Calculated properties

compound  system  functional  remark  result
α-cristobalite SiO2(101) surface with 4.9 single silanol groups per nm²  N atom (in C7H12HfNO; bonded to 2 C and Hf) of the adsorbed product of the step O-Hf(C5H5)(NMe2)2* + H2O → O-Hf(C5H5)(NMe2)(OH)* + HNMe2 (earlier: HfCp(NMe2)3 binds at O-H and loses NMe2 as HNMe2), θ = 0.61 nm⁻²  HSE06 ΔSCF on r2SCAN+rVV10 geometries  its lab check passed, but had no case like this; the product may have lower forms  N 1s binding energy (referenced to the vacuum level of the adsorbate-free surface, calibrated to one measured line) 403.51 eV
β-Si3N4(0001) with 6.0 NH2 and 6.0 NH per nm²  surface N atom (bonded to 2 H, and to C of the adsorbate; donating an H bond to N; 0.8 Å above the adsorbate-free surface's top heavy atom) beside reacted CO (turned into CH2NO (with NH2 from the slab, on Si)), coverage 0.67 per nm²  HSE06 ΔSCF on r2SCAN+rVV10 geometries  its lab check passed, but had no case like this; other products may be lower  N 1s binding energy (referenced to the vacuum level of the adsorbate-free surface, calibrated to one measured line) 403.50 eV; N 1s BE shift from the substrate signal 3.06 eV